Computed values

We ran HSE on Ca4N2Se (Cmcm) and found that its d_max from N to its first coordination shell is 2.646 Å.
We ran r²SCAN on Ti8C2N3 (C2/m) (+1.5% biaxial strain in the (001) plane) and found that its d_max from N to its first coordination shell is 2.118 Å and its out-of-plane strain ε_⊥ for the (001) orientation is -0.913 %.
We ran r2SCAN+D3(BJ) on C6H8N2O2 (P21/c) (-1.2% biaxial strain in the (001) plane) and found that its d_max from N to its first coordination shell is 1.370 Å.
We ran GGA-PBEsol on VZr2HfN4 (Cm) (-0.75% uniaxial strain along [100]) and found that its d_max from N to its first coordination shell is 2.294 Å and its ⟨ε_⊥⟩ is 0.206 %.
We ran HSE06+D3 on C8H6N2O2S4 (P-1) (at 3 GPa) and found that its d_max from N to its first coordination shell is 1.440 Å and its volume strain ε_V is -15.23 %.
When NbTi2N3 (Immm) (-2% biaxial strain in the (010) plane) is calculated with r²SCAN, the d_max from N to its first coordination shell is 2.170 Å and the out-of-plane strain ε_⊥ for the (010) orientation is 0.806 %.
When AlZr3N (Cmcm) (+2% uniaxial strain along [010]) is calculated with r²SCAN, the d_max from N to its first coordination shell is 2.299 Å and the ⟨ε_⊥⟩ is -0.504 %.
We ran HSE06+D3 on C6H18N8O6S2 (P-1) (-2.4% biaxial strain in the (001) plane) and found that its d_max from N to its first coordination shell is 1.022 Å and its out-of-plane strain ε_⊥ for the (001) orientation is 1.760 %.
When Lu2C2N4O (C2/c) (-1% biaxial strain in the (001) plane) is calculated with HSE, the d_max from N to its first coordination shell is 1.227 Å and the out-of-plane strain ε_⊥ for the (001) orientation is 0.642 %.
When AgCNSe (Pnnm) (-2.4% biaxial strain in the (010) plane) is calculated with r²SCAN, the d_max from N to its first coordination shell is 1.170 Å and the out-of-plane strain ε_⊥ for the (010) orientation is 1.678 %.
When C18H8N4O2 (C2/m) (+1% uniaxial strain along [100]) is calculated with r2SCAN+D3(BJ), the d_max from N to its first coordination shell is 1.359 Å and the ⟨ε_⊥⟩ is -0.338 %.
When ordered Si0.5Ge1.5N2O (P1) is calculated with HSE, the d_max from N to its first coordination shell is 1.833 Å.
We ran r2SCAN+D3(BJ) on C4HN5 (P21/c) (+1.6% biaxial strain in the (010) plane) and found that its d_max from N to its first coordination shell is 1.339 Å.
When C2H7N3O2 (P-1) (at 2 GPa) is calculated with HSE06+D3, the d_max from N to its first coordination shell is 1.442 Å and the volume strain ε_V is -6.871 %.
When ordered Zr0.25Ti1.75N (Amm2) (+0.8% uniaxial strain along [100]) is calculated with r²SCAN, the d_max from N to its first coordination shell is 2.212 Å and the ⟨ε_⊥⟩ is -0.175 %.
We ran rVV10 on C20H12F2N4O4 (C2/c) (+1% biaxial strain in the (100) plane) and found that its d_max from N to its first coordination shell is 1.355 Å and its out-of-plane strain ε_⊥ for the (100) orientation is -1.320 %.